crystal & symmetry & theory & remark & ΔE$_{mix}$ vs. R-3m Sc$_{2}$InS and R-3m Sc$_{2}$GaS [meV atom⁻¹] \\
\hline
Sc6In2GaS3 & C2/m & DFT-LDA & doubtful: it includes the strain energy of another functional's geometry & 16.36 \\